## 4H-carborundum, Cu<sub>C</sub> center, 2a site, 4-fold coordinated by Si, average neighbour distance 1.89 Å, at the chemical potentials giving the lowest formation energy, μ_Cu = -0.1 eV and μ_C = -0.59 eV referenced to the elements
r2SCAN with HSE06 band edges results
remark: not checked against measurements
formation energy with Fermi level at valence band top (charge +2): 2.90 eV
formation energy with Fermi level at valence band top (charge +1): 4.25 eV
formation energy with Fermi level at valence band top (charge 0): 6.12 eV
formation energy with Fermi level at valence band top (charge -1): 8.80 eV
formation energy with Fermi level at valence band top (charge -2): 11.88 eV
formation energy with Fermi level in mid gap: 5.82 eV

## zinc-blende Ge0.5Si0.5, Er on the Ge site, atoms exchanged with reservoirs of the pure elements
HSE06 results
remark: not converged with the cell's size; the guest's 4f shell is frozen; not checked against measurements
formation energy with Fermi level at valence band top (charge +1): 2.36 eV
formation energy with Fermi level at valence band top (charge 0): 2.52 eV

## aluminium arsenide (AlAs), substitutional vanadium on the Al site, growth conditions chosen to minimise the dopant's formation energy, chemical potentials of -1.33 eV (V) and -1.25 eV (Al) referenced to the elements
r2SCAN with HSE06 band edges results
remark: not checked against measurements
formation energy with Fermi level at valence band top (charge +1): 1.10 eV
formation energy with Fermi level at valence band top (charge 0): 1.24 eV
formation energy with Fermi level at valence band top (charge -1): 3.08 eV
formation energy with Fermi level at valence band top (charge -2): 5.92 eV
formation energy with Fermi level in mid gap: 1.24 eV

## zinc-blende GaAs (F-43m), interstitial Cu, in the growth that favours it most, with chemical potentials relative to the elements of 0 eV for Cu
r2SCAN with HSE06 band edges + a hydrogenic model with r2SCAN's band mass results
remark: a lower state may be missing; not checked against measurements
formation energy with Fermi level at valence band top (charge 0): 2.35 eV

## zinc-blende cadmium monosulfide (#216), In<sub>Cd</sub> center, growth conditions chosen to minimise the dopant's formation energy, chemical potentials of 0 eV (In) and -0.21 eV (Cd) referenced to the elements
r2SCAN with HSE06 band edges + a hydrogenic model with r2SCAN's band mass results
remark: not checked against measurements
formation energy with Fermi level at valence band top (charge 0): 0.38 eV

## aluminium antimonide (AlSb), Fe<sub>Al</sub> center, growth conditions chosen to minimise the dopant's formation energy, chemical potentials of -0.1 eV (Fe) and -0.48 eV (Al) referenced to the elements
r2SCAN+rVV10 with HSE06 band edges results
remark: not checked against measurements
formation energy with Fermi level at valence band top (charge 0): 1.49 eV
formation energy with Fermi level at valence band top (charge -1): 2.26 eV
formation energy with Fermi level at valence band top (charge -2): 3.93 eV
formation energy with Fermi level in mid gap: 1.38 eV

## magnesium aluminium oxide spinel, N<sub>i</sub> center, chemical potentials referenced to the elemental phases
HSE06 results
remark: a lower state may be missing; not checked against measurements
formation energy with Fermi level at valence band top (charge -3): 21.54 eV

## monoclinic As2Se3 (P21/c), Sb on Se's site, on the 4e site with 2 As neighbours at a mean 2.45 Å, in the growth that favours it most, with chemical potentials relative to the elements of -0.38 eV for Sb and -0.23 eV for Se
r2SCAN+rVV10 with HSE06 band edges results
remark: not checked against measurements
formation energy with Fermi level at valence band top (charge +3): 0.67 eV
formation energy with Fermi level at valence band top (charge +2): 0.74 eV
formation energy with Fermi level at valence band top (charge +1): 0.77 eV
formation energy with Fermi level at valence band top (charge 0): 1.27 eV
formation energy with Fermi level at valence band top (charge -1): 2.29 eV
formation energy with Fermi level in mid gap: 1.27 eV

## baddeleyite-type hafnium(IV) oxide, Ru<sub>i</sub> center, chemical potentials referenced to the elemental phases
HSE06 results
remark: a lower state may be missing; a hybrid suits this metal reservoir poorly; not checked against measurements
formation energy with Fermi level at valence band top (charge 0): 4.87 eV
formation energy with Fermi level at valence band top (charge -2): 14.67 eV

## GeSi3 (P-4m2), W on Si's site, an ordered alloy, on the 1c site with 4 Si neighbours at a mean 2.36 Å, in the growth that favours it most, with chemical potentials relative to the elements of -0.93 eV for W and 0 eV for Si
r2SCAN with HSE06 band edges results
remark: not checked against measurements
formation energy with Fermi level at valence band top (charge +2): 5.18 eV
formation energy with Fermi level at valence band top (charge +1): 4.92 eV
formation energy with Fermi level at valence band top (charge 0): 4.41 eV
formation energy with Fermi level at valence band top (charge -1): 5.24 eV
formation energy with Fermi level in mid gap: 4.41 eV

## lead zirconate titanate 50/50 (Pb<sub>2</sub>ZrTiO<sub>6</sub>) (#160), Sn<sub>Ti</sub> center, growth conditions chosen to minimise the dopant's formation energy, chemical potentials of -0.8 eV (Sn) and -5.26 eV (Ti) referenced to the elements
r2SCAN with HSE06 band edges results
remark: not checked against measurements
formation energy with Fermi level at valence band top (charge +2): 0.91 eV
formation energy with Fermi level at valence band top (charge +1): -0.08 eV
formation energy with Fermi level at valence band top (charge 0): 0.12 eV
formation energy with Fermi level in mid gap: 0.12 eV

## cubic yttrium sesquioxide, N<sub>i</sub> center, chemical potentials referenced to the elemental phases
HSE06 results
remark: a lower state may be missing; the guest may have taken a host atom's site; not checked against measurements
formation energy with Fermi level at valence band top (charge -3): 14.00 eV